First-principles data

| Formula | Space group | Case | Theory | Result |
|---|---|---|---|---|
| TaTl2F7 | P2_1/c | - | DFT (r2SCAN) | EST(h⁺) 1.66 eV; hole polaron level above the VBM 3.62 eV |
| Ir2TbSi2(100) slab | P4/nmm | - | DFT (r2SCAN) | vacuum work function 4.32 eV |
| In8CoSc2 | P4/mmm | - | DFT (r2SCAN) | E_f -0.29 eV per atom |
| MnCu11La12O36 | P-1 | - | hybrid DFT (HSE06) | largest site-resolved magnetic moment 2.57 Bohr magnetons; saturation magnetic polarisation Js 0.07 T |
| CsCe12O24 | P2/m | - | r²SCAN+U | E_f -3.65 eV per atom |
| Co3O4 | Fd-3m | - | hybrid DFT (HSE06) | net magnetization 0.00 μB per atom |
| Sn5Pb5Se9S | Cm | - | vdW-DF3-opt2 | energy above the convex hull of competing phases 27 meV per atom |
| SrMgZn2N3H6F5 | P1 | - | DFT (r2SCAN) | computed band gap 4.06 eV |
| TaGa2SbO8 | P2/c | - | DFT (r2SCAN) | cell volume per atom 10.6 Å³/atom |
| AlY3O6 | Cmc2_1 | - | r²SCAN+U ΔSCF, scaled to measurement | predicted lowest Ce³⁺ 4f → 5d excitation energy 3.02 eV |
| Y5Ge4 | R3 | - | DFT (r2SCAN) | computed band gap 0.00 eV |
| Heusler SnHfRu2 | Fm-3m | - | r²SCAN+rVV10 | net magnetization 0.00 μB per atom |
| Cu6Ni2Re3Ta2Ti5 | P4/mmm | - | DFT (r2SCAN) | transport spin polarization (negative if minority spins dominate) -11 %; minimum plasma energy ħω_p over all directions 1.81 eV; largest plasma energy ħω_p along any direction 3.65 eV; bulk resistivity times mean free path, ρ0λ 20.7 10⁻¹⁶ Ω m²; resistivity times electron mean free path along the axis where the product is smallest 15.5 10⁻¹⁶ Ω m²; ρλ along the worst axis 62.3 10⁻¹⁶ Ω m² |
| NaTi2N3 | P-3m1 | interstitial H | DFT (r2SCAN) | effective volume of one added hydrogen atom 2.0 Å^3; change in total magnetization of the cell upon insertion of one H atom 0.00 Bohr magnetons |
| Sn2Zr | Fddd | - | hybrid DFT (HSE06) | cell volume per atom 22.5 Å³/atom |
| InEuCl3 | Cmcm | - | r²SCAN+rVV10 | crystallographic density Dx 4.20 g/cc; energy above the convex hull of competing phases 84 meV per atom; cohesion energy 3.84 eV per atom |